Computed values

PET-OMat-S (machine-learned potential) gives antimony incorporated on the tellurium sublattice (Sb<sub>Te</sub>) (site 3 of 3) in Hf<sub>4</sub>S<sub>5</sub>Te<sub>3</sub> (space group Pm) (1 in 6) (remark: doubtful: it includes the strain energy of another functional's geometry) an energy of substitution of 1.5 eV.
MS1 gives titanium incorporated on the yttrium sublattice (Ti<sub>Y</sub>) in Ag<sub>2</sub>YSi<sub>2</sub> (space group I4/mmm) (1 in 5) (remark: doubtful: it includes the strain energy of another functional's geometry) an energy of substitution of 2.5 eV.